Calculated properties

A (100) slab of WRu4Al3 intermetallic in I4/mmm, #139 (thickness t = 8.5 Å) was studied in r2SCAN+SOC, where its density of states within about 0.2 eV of the Fermi energy equals 0.570 states/eV per atom. A (100) film of CaZnGa3 (about 8 Å thick, with Mg for the outermost Ca) was studied in hybrid DFT (HSE06) (remark: doubtful), where its density of states within about 0.2 eV of the Fermi energy equals 0.286 states/eV per atom. Within TM, the (001) surface of Ca4Sn2N in I41/amd (21.5 Å film) is found to have a density of states within about 0.2 eV of the Fermi energy of 0.574 states/eV per atom. A (110) slab of MgRuIrSn intermetallic in F-43m, #216 (thickness t = 8.9 Å) was studied in hybrid DFT (HSE06), where its density of states within about 0.2 eV of the Fermi energy equals 0.321 states/eV per atom. Within hybrid DFT (HSE06), Sr2PdAg intermetallic in P2_1/m, #11 is found to have a density of states within about 0.2 eV of the Fermi energy of 0.420 states/eV per atom. Within DFT (PBEsol), a (11-20) slab of YAgAl intermetallic in P-6m2, #187 (thickness t = 9.1 Å) (remark: doubtful: the cells may differ in a second way, such as a distortion that only some of them made, so their differences needn't come from the stated change) is found to have a density of states within about 0.2 eV of the Fermi energy of 0.946 states/eV per atom. A (10-11) film of Ba4Au3 (about 9 Å thick, with La for the outermost Ba) was studied in DFT (PBEsol), where its density of states within about 0.2 eV of the Fermi energy equals 0.955 states/eV per atom. The (11-20) surface of BaCu in R-3m (8.7 Å film) was studied in DFT (PBEsol), where its density of states within about 0.2 eV of the Fermi energy equals 0.777 states/eV per atom. Within DFT (PBEsol), the (11-20) surface of PdNi6 in R-3m (6.3 Å film) is found to have a density of states within about 0.2 eV of the Fermi energy of 1.714 states/eV per atom, a spin polarization P close to the Fermi level of -77.50 % and a largest local magnetic moment (spin contribution) of 0.839 μB. Within BEEF-vdW, a (001) slab of TaRu2 intermetallic in I4_1/amd, #141 (thickness t = 18.0 Å) is found to have a density of states within about 0.2 eV of the Fermi energy of 0.951 states/eV per atom. Within rMS-RPBEl, a (100) slab of MgHf2Ni2 intermetallic in P4/mbm, #127 (thickness t = 7.2 Å) is found to have a density of states within about 0.2 eV of the Fermi energy of 0.784 states/eV per atom. A (11-20) slab of Au2SnSb (gold tin antimonide) in R3m, #160 (thickness t = 4.1 Å) was studied in MS-B86bl, where its density of states within about 0.2 eV of the Fermi energy equals 0.465 states/eV per atom. A (010) slab of Sc5HfN6 (scandium hafnium nitride) in C2/m, #12 (thickness t = 4.7 Å) was studied in BEEF-vdW, where its density of states within about 0.2 eV of the Fermi energy equals 0.257 states/eV per atom. Within DFT (PBEsol), the (101) surface of Ta5W4Pd in P4/mmm (12.7 Å film) is found to have a density of states within about 0.2 eV of the Fermi energy of 0.805 states/eV per atom. A (100) slab of Rh3Pd intermetallic in I4/mmm, #139 (thickness t = 7.6 Å) was studied in DFT-LDA, where its density of states within about 0.2 eV of the Fermi energy equals 1.854 states/eV per atom. Within DFT (PBEsol), a (110) slab of Ti2NiAu intermetallic in P4mm, #99 (thickness t = 11.1 Å) is found to have a density of states within about 0.2 eV of the Fermi energy of 0.774 states/eV per atom. Within rVV10, a nanosheet of PdPtTe3S in P3m1, #156 (1 layer thick) (remark: doubtful: the average over energy may be far from the value at the Fermi level itself, and can even change the other way) is found to have a density of states within about 0.2 eV of the Fermi energy of 0.597 states/eV per atom. A (101) slab of Ti3Rh2Pd intermetallic in P4/mmm, #123 (thickness t = 11.2 Å) was studied in rMS-RPBEl, where its density of states within about 0.2 eV of the Fermi energy equals 0.887 states/eV per atom. A (100) slab of Nb6WPt intermetallic in I4/mmm, #139 (thickness t = 4.6 Å) was studied in SOGGA, where its density of states within about 0.2 eV of the Fermi energy equals 1.225 states/eV per atom. The (11-20) surface of TaMoSi2C4 in P3m1 (6.3 Å film) was studied in DFT (PBEsol), where its density of states within about 0.2 eV of the Fermi energy equals 0.340 states/eV per atom. Within hybrid DFT (HSE06), a (001) slab of NbWB (niobium tungsten boride) in Cmcm, #63 (thickness t = 7.9 Å) is found to have a density of states within about 0.2 eV of the Fermi energy of 0.393 states/eV per atom. Within hybrid DFT (HSE06), the (10-10) surface of Sc3RhNi2Sn3 in P-62m (18.8 Å film) is found to have a density of states within about 0.2 eV of the Fermi energy of 0.359 states/eV per atom. A (110) slab of FeCo4Ga5 intermetallic in P4/mmm, #123 (thickness t = 8.0 Å) was studied in hybrid DFT (HSE06), where its density of states within about 0.2 eV of the Fermi energy equals 0.216 states/eV per atom, its spin polarization P close to the Fermi level equals 1.35 % and its largest local magnetic moment (spin contribution) equals 2.983 μB. CaAuZn2 in Cmcm was studied in BEEF-vdW, where its density of states within about 0.2 eV of the Fermi energy equals 0.553 states/eV per atom. Within DFT (PBEsol), a (110) slab of MgNiSi (magnesium nickel silicide) in Pnma, #62 (thickness t = 10.1 Å) is found to have a density of states within about 0.2 eV of the Fermi energy of 0.472 states/eV per atom. Within DFT-LDA, the (10-10) surface of Mg2Si in P-62m (18.2 Å film) is found to have a density of states within about 0.2 eV of the Fermi energy of 0.215 states/eV per atom. The (110) surface of CoNi2B in Cmcm (12.9 Å film) was studied in DFT (PBEsol), where its density of states within about 0.2 eV of the Fermi energy equals 1.065 states/eV per atom, its spin polarization P close to the Fermi level equals -53.68 % and its largest local magnetic moment (spin contribution) equals 1.593 μB. Within DFT (PBEsol), the (110) surface of Ca5Ag in P4/mmm (10.6 Å film) (remark: doubtful) is found to have a density of states within about 0.2 eV of the Fermi energy of 1.094 states/eV per atom. Within DFT (r2SCAN), a (100) slab of YAu2Ga2 intermetallic in P4/nmm, #129 (thickness t = 4.3 Å) (remark: doubtful: the cells may differ in a second way, such as a distortion that only some of them made, so their differences needn't come from the stated change) is found to have a density of states within about 0.2 eV of the Fermi energy of 0.700 states/eV per atom. the In4GeS3 (100) surface in I4/mmm, #139 (thickness t = 11.2 Å) was studied in BEEF-vdW, where its density of states within about 0.2 eV of the Fermi energy equals 0.237 states/eV per atom. Within DFT (r2SCAN), a film, in (0001) orientation, of MgAg3Zn3 intermetallic (with a thickness of about 9 Å, orientation given in the ordered crystal's own axes) is found to have a density of states within about 0.2 eV of the Fermi energy of 0.361 states/eV per atom. The (11-20) surface of CrMoCN in P3m1 (4.2 Å film) was studied in r2SCAN+rVV10, where its density of states within about 0.2 eV of the Fermi energy equals 0.578 states/eV per atom.